r²SCAN + Landauer transport gives Sn at the Σ5 symmetric tilt GB in bcc W with boundary plane (310) and tilt axis [001] (substitutional solute on the W site, 6.3 atoms nm⁻²) (remark: this method missed its lab check on pure metals' clean boundaries; the solute changed the boundary's structure; may not be converged) an excess specific resistance relative to the clean boundary of 1.87 fΩ m², a specific resistance of 3.00 fΩ m², an average reflection probability R of 72.3 % and a ballistic Landauer conductance per unit area of 0.2409 ×10¹⁵ S/m². LDA + Landauer transport predicts that manganese at a Σ5 (001) twist grain boundary in face-centered cubic iridium (substitutional solute on the Ir site, 1.35 atoms nm⁻²) (remark: the same calculation in r2SCAN missed its lab check on pure metals' clean boundaries; what a magnetic solute adds depends strongly on the functional; may not be converged) has an excess specific resistance relative to the clean boundary of 0.049 fΩ m², a specific resistance of 0.647 fΩ m², an average reflection probability R of 57.0 % and a ballistic Landauer conductance per unit area of 0.8815 ×10¹⁵ S/m². r²SCAN + Landauer transport predicts that P at a symmetric tilt GB (Σ11, GB plane (113), rotation axis [1-10]) in Mo (bcc) (substitutional solute on the Mo site, 3.04 atoms nm⁻²) (remark: this method missed its lab check on pure metals' clean boundaries; may not be converged) has an excess specific resistance relative to the clean boundary of 0.259 fΩ m², a specific resistance of 1.12 fΩ m², an average reflection probability R of 57.7 % and a ballistic Landauer conductance per unit area of 0.5165 ×10¹⁵ S/m².